Task: estimate the PET-OMat-S (machine-learned potential) result for Cd4Pt3 (No. 12) (ε_biax = -0.5% in the (001) plane).
Answer: volume 20.9 Å³/atom

Task: estimate the PBEsol result for zinc-blende SiGe (ε_biax = -2.25% in the (001) plane).
Answer: density 4.010 g/cm³, mean distance to the nearest neighbour 2.385 Å, shortest distance from Ge to its first shell of neighbours 2.385 Å, longest distance from Ge to its first shell of neighbours 2.385 Å and strain normal to the (001) plane 1.734 %

Task: estimate the PBEsol result for Nb2CaBaO6 (No. 123) (ε_biax = +0.75% in the (110) plane).
Answer: calculated band gap 0.00 eV

Q: What does PBEsol give for Zn5Mg2O7 (No. 8) (+2.4% (001) biaxial strain, out-of-plane dimension fixed)?
A: The electron effective mass is 0.19 m_e.

Task: estimate the SevenNet-0 (machine-learned potential) result for Nb2ZrHf2N5 (No. 71).
Answer: formation energy -1.46 eV/atom

Q: What does rigid-ion Morse (force field) give for zirconium titanate (ZrTiO4) (No. 18)?
A: The volume is 11.5 Å³/atom.

Task: estimate the PBEsol result for AgNaH2O2 (No. 18) (+1% uniaxial strain parallel to [100]).
Answer: volume 10.7 Å³/atom

Q: What does SevenNet-0 (machine-learned potential) give for Al2AsP (No. 156) (ε_biax = +3% in the (10-10) plane)?
A: The volume is 22.9 Å³/atom.

Q: What does PBEsol give for Ni4SiGe3 (No. 8) (-0.8% uniaxial strain parallel to [100])?
A: The density of states within about 0.2 eV of the Fermi level is 0.370 states/eV per atom, the energy relative to the unstrained cell is 0.442 meV/atom and the uniaxial stress, positive in tension is -1.358 GPa.

Task: estimate the rev-vdW-DF2 result for NbScN2Cl2 (No. 187).
Answer: formation energy -1.15 eV/atom

Task: estimate the r²SCAN result for a 2D form of molybdenum ditelluride (MoTe2) (+1.6% in-plane uniaxial strain perpendicular to the shortest lattice vector) (remark: without LO-TO splitting).
Answer: highest zone-center phonon 291 cm-1

Q: What does r²SCAN give for GeSiO4 (No. 44) (under 7.5 GPa)?
A: The lattice constant a is 5.370 Å, the lattice constant b is 7.707 Å, the lattice constant c is 9.021 Å, the density is 2.931 g/cm³, the mean distance to the nearest neighbour is 1.620 Å and the shortest distance from O to its first shell of neighbours is 1.579 Å.

Q: What does PET-OMat-S (machine-learned potential) give for PtPdNi2Ge4 (Pm)?
A: The volume is 15.3 Å³/atom.

Task: estimate the Tersoff (force field) result for GeSi6 (No. 160).
Answer: volume 20.4 Å³/atom

Task: estimate the PET-OMAD-S (machine-learned potential) result for ZnHg7Se3Te5 (No. 160) (ε_biax = +0.75% in the (0001) plane).
Answer: energy relative to the unstrained cell 0.817 meV/atom and mean in-plane stress, positive in tension 0.550 GPa

Q: What does LDA give for MgSnO2 (No. 99)?
A: The volume is 17.0 Å³/atom.